Mn3Si (Pm-3m) was studied in r²SCAN, where its volumetric mass density equals 6.51 g/cm^3, its E_compound − E_competing phases equals 51 meV atom⁻¹, its atomisation energy per atom equals 3.82 eV per atom and its DOS(E_F) equals 0.45 per eV per atom. As measured, Mn3Si (cubic, Fm-3m) has a density of 6.6 g/cm³. K2Ba6Cd7Sn9Ge30 (R3) was studied in r2SCAN+rVV10, where its volumetric mass density equals 5.79 g/cm^3, its E_compound − E_competing phases equals 36 meV atom⁻¹ and its atomisation energy per atom equals 3.53 eV per atom.